Within DFT-r2SCAN, the (10-11) surface of NbAu2 (P6/mmm) is found to have a surface formation energy of 1.67 J m-2. Within DFT-PBE, the trigonal KPa2As3 (0001) surface (No. 164) is found to have a surface formation energy of 0.45 J m-2. the orthorhombic Ba3Nb8O13 (001) surface (No. 47) (another cut) was studied in r²SCAN+rVV10, where its surface formation energy equals 1.35 J m-2. Within DFT-r2SCAN, the monoclinic Cs4Zr6SbTe11 (13-2) surface (No. 6) is found to have a surface formation energy of 0.23 J m-2. the ThCr2Si2-type BaNi2As2 (101) surface (no spin) was studied in DFT-PBE, where its surface formation energy equals 0.63 J m-2. Within r²SCAN+rVV10, the (21-30) surface of CsMgCl3 (P63/mmc) is found to have a surface formation energy of 0.27 J m-2. the hexagonal HfAlB4 (0001) surface (No. 191) (another cut) was studied in DFT-r2SCAN, where its surface formation energy equals 2.08 J m-2. The (100) surface of KTaN2 (I-42d) was studied in r²SCAN+rVV10, where its surface formation energy equals 1.91 J m-2. The (001) surface of BaPd2Si (Pnma) was studied in DFT-r2SCAN, where its surface formation energy equals 0.76 J m-2. the cubic Pt3Al (221) surface was studied in DFT-PBE, where its surface formation energy equals 1.78 J m-2. The (10-10) surface of LaHSe (P63/mmc) was studied in r²SCAN+rVV10, where its surface formation energy equals 0.86 J m-2. Within r²SCAN+rVV10, the hexagonal LaB2N3 (0001) surface (No. 193) (another cut) (remark: may be polar) is found to have a surface formation energy of 2.63 J m-2. Within DFT-r2SCAN, the orthorhombic Ba2Rh5B4 (010) surface (No. 69) is found to have a surface formation energy of 0.92 J m-2. Within DFT-r2SCAN, the rhombohedral CsBa2PtAg4 (01-18) surface (No. 166) is found to have a surface formation energy of 0.39 J m-2. Within DFT-PBE, the ThCr2Si2-type KNi2Se2 (001) surface (no spin) is found to have a surface formation energy of 0.31 J m-2. Within r²SCAN+rVV10, the (010) surface of orthorhombic Zn(OH)2 (zinc dihydroxide) (No. 19) is found to have a surface formation energy of 0.79 J m-2. the B2 IrGa (110) surface was studied in DFT-r2SCAN, where its surface formation energy equals 1.16 J m-2. The (101) surface of CeThO4 (P4/mmm) was studied in r²SCAN+rVV10, where its surface formation energy equals 1.11 J m-2. Within r²SCAN+rVV10, the Ruddlesden-Popper barium orthoplumbate (001) surface is found to have a surface formation energy of 0.77 J m-2. the orthorhombic TaV (110) surface (No. 65) was studied in r²SCAN+rVV10, where its surface formation energy equals 2.96 J m-2. the tetragonal Ti2Rh (101) surface (No. 139) was studied in DFT-PBE, where its surface formation energy equals 2.25 J m-2. The (111) surface of Sr2PdPt (Fm-3m) was studied in DFT-PBE, where its surface formation energy equals 0.71 J m-2. the cubic LiPt (210) surface (No. 221) was studied in r²SCAN+rVV10, where its surface formation energy equals 1.60 J m-2. Within DFT-r2SCAN, the cubic Ra2PdAu (111) surface (No. 225) is found to have a surface formation energy of 0.48 J m-2. Within r²SCAN+rVV10, the (001) surface of NaNiSi (P4/nmm) (no spin) is found to have a surface formation energy of 0.34 J m-2. The (11-20) surface of hexagonal TaN (tantalum(III) nitride) (No. 189) was studied in r²SCAN+rVV10, where its surface formation energy equals 3.25 J m-2. Within DFT-r2SCAN, the (111) surface of cubic NaF (sodium fluoride) (No. 221) is found to have a surface formation energy of 0.49 J m-2. Within DFT-PBE, the cubic ThPa3 (100) surface (No. 221) is found to have a surface formation energy of 1.62 J m-2. the hexagonal Ba3MgTe2S3 (21-30) surface (No. 193) was studied in r²SCAN+rVV10, where its surface formation energy equals 0.46 J m-2. the tetragonal BaNi2P2 (103) surface (No. 139) (no spin) was studied in DFT-PBE, where its surface formation energy equals 0.62 J m-2. Within r²SCAN+rVV10, the rhombohedral La3Th2C3 (0001) surface (No. 166) is found to have a surface formation energy of 0.57 J m-2. the trigonal BaMgSbH (01-11) surface (No. 156) was studied in r²SCAN+rVV10 (remark: may be polar), where its surface formation energy equals 0.82 J m-2.